Simulation summary

When an N atom (in C6H16NSi; bonded to 2 C and Si, and to Ga of the surface) of reacted SiH3(NiPr2) (split into C6H16NSi (on Ga and O) and H (on Zn)) on bare non-crystalline InGaZnO4 (adsorption density 0.86 nm⁻²) is calculated with r²SCAN+rVV10 (remark: one small patch, and a learned potential made the glass; other products may be lower), the smallest bonded N–C distance is 1.54 Å, the largest bond length d(N–C) is 1.55 Å, the d(N–Si) is 1.85 Å, the adsorbate–surface N–Ga bond length is 2.03 Å and the vertical offset Δz from the highest non-H atom of the pre-adsorption surface is 0.6 Å. We ran r²SCAN+rVV10 on an N atom (in C11H25HfN3; bonded to 2 C and Hf) of reacted HfCp(NMe2)3 (turned into C11H25HfN3 (with H2 from the slab, on O)) on silanol-terminated α-quartz SiO2(0001) slab (geminal SiOH: 9.7 nm⁻²) (adsorption density 0.70 nm⁻²) (remark: other products may be lower) and found that its smallest bonded N–C distance is 1.45 Å, its largest bond length d(N–C) is 1.46 Å, its d(N–Hf) is 2.07 Å and its vertical offset Δz from the highest non-H atom of the pre-adsorption surface is 3.9 Å. We ran r²SCAN+rVV10 on an N atom (in C6H18N3Sn; bonded to 2 C and Sn, and to Ti of the surface; one of 2 alike) of reacted Sn(NMe2)4 (split into C6H18N3Sn (on Ti) and C2H6N (on Ti)) on TiN(100) (clean surface) (adsorption density 0.86 nm⁻²) (remark: other products may be lower) and found that its smallest bonded N–C distance is 1.46 Å, its largest bond length d(N–C) is 1.47 Å, its d(N–Sn) is 2.27 Å, its adsorbate–surface N–Ti bond length is 2.25 Å and its vertical offset Δz from the highest non-H atom of the pre-adsorption surface is 2.2 Å.